tetragonal Be₃CdPo₄ (space group I4̄2m, no. 121)
functional: r²SCAN+rVV10
net moment: 0.00 μB per atom

triclinic Ca₂O₁₃Sr₃V₃ (space group P1̄, no. 2)
functional: r²SCAN+U
net moment: 0.00 μB per atom

monoclinic Nb₁₂Se₂₅Ti (space group Pm, no. 6)
functional: r²SCAN+rVV10
remark: the magnetic order is undecided
net moment: 0.21 μB per atom

orthorhombic silicon ditelluride (SiTe₂) (space group Ibam, no. 72)
functional: r²SCAN
net moment: 0.00 μB per atom

rhombohedral Al₂Sb₂Se₃Yb₄ (space group R3̄m, no. 166)
functional: r²SCAN
net moment: 0.00 μB per atom

triclinic CsGe₃Na₂S₆ (space group P1̄, no. 2)
functional: HSEsol
net moment: 0.00 μB per atom

tetragonal Cu₂IrRh (space group P4/nmm, no. 129)
functional: r²SCAN
net moment: 0.00 μB per atom

triclinic aluminum orthophosphate (AlPO₄) (space group P1̄, no. 2)
functional: r²SCAN+rVV10
net moment: 0.00 μB per atom

monoclinic Ba₂LaO₆Sb (space group C2/m, no. 12)
functional: r²SCAN
net moment: 0.00 μB per atom

Ac2SbAs (space group P63/mmc)
functional: r²SCAN+rVV10
net moment: 0.00 μB per atom

tetragonal ordered CaSnSe₀.₅S₁.₅ (space group I4/mmm, no. 139)
functional: r²SCAN+rVV10
net moment: 0.00 μB per atom

MnFe3BAs2 (space group P42/m)
functional: r²SCAN
net moment: 1.43 μB per atom